First-principles data

At the PET-OMat-S (machine-learned potential) level, MgCd₂O₃ (P3̄m1) (biaxial ε∥ = +1.5%, (0001) plane) shows an energy relative to the unstrained cell of 3.778 meV/atom and a mean in-plane stress, positive in tension of 3.234 GPa.
At the PET-OMat-S (machine-learned potential) level, MoO₃ (P6₃) (biaxial ε∥ = -2.4%, (101̄0) plane) shows an energy relative to the unstrained cell of 7.645 meV/atom and a mean in-plane stress, positive in tension of -4.287 GPa.
At the SevenNet-0 (machine-learned potential) level, HfSc3Ta4Ga4 (I4mm) (-3% uniaxial strain along [100]) shows an energy relative to the unstrained cell of -0.973 meV/atom and a uniaxial stress, positive in tension of -0.150 GPa.
According to PBEsol+D3, zinc-blende AlP (F-43m) (+1% uniaxial strain along [110]) has an energy relative to the unstrained cell of 0.734 meV/atom and a uniaxial stress, positive in tension of 1.193 GPa.
According to DFT (PBEsol), MgGa₂HfO₆ (R3) (+1.2% axial strain in the [112̄0] direction) has an energy relative to the unstrained cell of 1.031 meV/atom and a uniaxial stress, positive in tension of 2.640 GPa.
At the DFT (PBEsol) level, GaAlN₂ (Pmmn) (+3% [010]/[001] shear strain) shows an energy relative to the unstrained cell of 6.367 meV/atom and a shear stress of 7.679 GPa.
At the DFT (PBEsol) level, SrHgSi (P6₃/mmc) (+1.6% axial strain in the [0001] direction) shows an energy relative to the unstrained cell of 1.086 meV/atom.
At the r2SCAN meta-GGA level, InAlPAs (Pmm2) (under biaxial strain of +3% in the (001) plane, other dimensions fixed) shows an energy relative to the unstrained cell of 20.76 meV/atom and a mean in-plane stress, positive in tension of 4.329 GPa.
According to r2SCAN meta-GGA, chalcopyrite BeSiN2 (I-42d) (-0.75% biaxial strain in the (100) plane) has an energy relative to the unstrained cell of 1.435 meV/atom and a mean in-plane stress, positive in tension of -3.416 GPa.
At the DFT (PBEsol) level, chalcopyrite-type ZnSnSb₂ (biaxial ε∥ = +2.4%, (001) plane) shows an energy relative to the unstrained cell of 6.950 meV/atom and a mean in-plane stress, positive in tension of 1.495 GPa.
At the r2SCAN+D4 level, BSe (R-3m) (+1.6% biaxial strain in the (0001) plane, other dimensions held) shows an energy relative to the unstrained cell of 7.122 meV/atom and a mean in-plane stress, positive in tension of 4.307 GPa.
At the DFT (PBEsol) level, scheelite-type ScVO4 (I41/a) (+1.5% biaxial strain in the (001) plane, other dimensions held) shows an energy relative to the unstrained cell of 6.117 meV/atom and a mean in-plane stress, positive in tension of 6.090 GPa.
According to DFT (PBEsol), Al₃NPAs (P3m1) (+1% axial strain in the [11̄00] direction) has an energy relative to the unstrained cell of 0.304 meV/atom and a uniaxial stress, positive in tension of 0.718 GPa.
At the HSE06 hybrid DFT level, RuGe2 (C2/m) (+1% uniaxial strain along [100]) shows an energy relative to the unstrained cell of 1.550 meV/atom and a uniaxial stress, positive in tension of 3.239 GPa.
According to HSE06 hybrid DFT, Ag₂BiAsO₆ (C2) (+2.4% strain along [100], no Poisson relaxation) has an energy relative to the unstrained cell of 5.456 meV/atom and a uniaxial stress, positive in tension of 5.201 GPa.
At the r2SCAN+SOC level, Lu₂Ti₂O₇ (C2/m) (-3% axial strain in the [001] direction) shows an energy relative to the unstrained cell of 5.091 meV/atom and a uniaxial stress, positive in tension of -3.739 GPa.
According to bond-order (force field), hexagonal CdTe (+4.5% [112̄0]/[11̄00] shear strain) has an energy relative to the unstrained cell of 3.396 meV/atom and a shear stress of 0.711 GPa.
According to r2SCAN+D3(BJ), WMoS4 (P-6m2) (+1.5% biaxial strain in the (0001) plane) has an energy relative to the unstrained cell of 7.143 meV/atom and a mean in-plane stress, positive in tension of 4.304 GPa.
At the r2SCAN meta-GGA level, hafnon (HfSiO₄) (biaxial ε∥ = +2%, (110) plane) shows an energy relative to the unstrained cell of 9.202 meV/atom and a mean in-plane stress, positive in tension of 6.744 GPa.
At the r2SCAN-L level, SrCaO₄ (C2) (biaxial ε∥ = -1.5%, (001) plane) shows an energy relative to the unstrained cell of 3.362 meV/atom and a mean in-plane stress, positive in tension of -2.310 GPa.
At the DFT (PBEsol) level, RuIn₃ (P4₂/mnm) (+1.2% [001]/[110] shear strain) shows an energy relative to the unstrained cell of 0.668 meV/atom and a shear stress of 0.809 GPa.
At the PET-OMat-S (machine-learned potential) level, SrAg₂S₂ (I4₁/amd) (+2% strain along [110], no Poisson relaxation) shows an energy relative to the unstrained cell of 1.443 meV/atom and a uniaxial stress, positive in tension of 0.914 GPa.
According to DFT (PBEsol), Be₃ZnSeTe₃ (Pm) (biaxial ε∥ = +1%, (100) plane) has an energy relative to the unstrained cell of 1.856 meV/atom and a mean in-plane stress, positive in tension of 1.322 GPa.
At the revTPSS level, AgSc₂AsSe₂ (I4̄m2) (+3% strain along [100], no Poisson relaxation) shows an energy relative to the unstrained cell of 4.268 meV/atom and a uniaxial stress, positive in tension of 2.001 GPa.